Computed values

Crystal, Functional, Lowest optical phonon frequency at Γ (imaginary shown as negative) [cm-1]
inverse perovskite Ca3OSn, optB88-vdW, 112.8